Calculated properties

formula  space group  functional  result
hexagonal Hf3Ni2AuZn3  #189  r2SCAN  PDOS(EF) of hafnium 5d orbitals per eV per atom of Hf 0.83; PDOS(EF) of nickel 3d orbitals per eV per atom of Ni 0.34; PDOS(EF) of gold 5d orbitals per eV per atom of Au 0.072; PDOS(EF) of zinc 3d orbitals per eV per atom of Zn 0.010
CuAgZn2  P4/mmm  r2SCAN  PDOS(EF) of copper 3d orbitals per eV per atom of Cu 0.061; PDOS(EF) of silver 4d orbitals per eV per atom of Ag 0.033; PDOS(EF) of zinc 3d orbitals per eV per atom of Zn 0.005